According to r²SCAN+rVV10, the reaction Ti(NMe2)3* → Ti(NMe2)2* + NMe2* (further dissociation; following Ti(NMe2)4 → Ti(NMe2)3* + NMe2*; the grafted Ti is bonded to four W of the surface) on clean W(110) (1.13 nm² supercell) has a Bader partial charge of the reacting titanium atom at the transition state of 1.52 e and a Bader partial charge of the reacting nitrogen atom at the transition state of -1.18 e. At the r²SCAN+rVV10 level, the ligand transfer O* + Hacnac → O-H* + acnac* (acnac = 4-iminopent-2-en-2-olate), which hands acnac to a top Ti atom (originally bonded to 5 O) on clean rutile TiO2(110) surface (1.15 nm² supercell) (remark: sensitive to the slab's thickness) shows an atomic charge of the reacting Ti atom at the transition state from Bader analysis of 2.38 e, an atomic charge of the reacting H atom at the transition state from Bader analysis of 0.59 e and an atomic charge of the reacting N atom at the transition state from Bader analysis of -1.33 e. According to r²SCAN+rVV10, the etch step (*N)2(*NH)Ti(NH2) + HF(g) → (*N)2(*NH)TiF + NH3(g) (HF replacing NH2; Ti in place of the reacting Si atom) on (0001) face of beta-Si3N4 carrying 6.0 NH2 and 6.0 NH groups per square nanometer (cell area 1.50 nm²) (remark: the saddle covers only a later part of the step; charges from the smooth valence density) has a Bader effective charge of the reacting Ti atom at the reaction's saddle point of 2.16 e, a Bader effective charge of the reacting N atom at the reaction's saddle point of -1.31 e, a Bader effective charge of the reacting F atom at the reaction's saddle point of -0.76 e and a Bader effective charge of the reacting H atom at the reaction's saddle point of 0.47 e.